DFT results

Crystal & Symmetry & System & Functional & Result \\
\hline
Pt₆Y₂P (0001) surface & R-3m, #166 & 17.0 Å film & r2SCAN meta-GGA & workfunction 4.7 eV \\
Ni₈Ir & I4/mmm, #139 & neutral H interstitial (Hᵢ), 27-atom cell & r2SCAN meta-GGA & maximum host-atom displacement 0.044 Å \\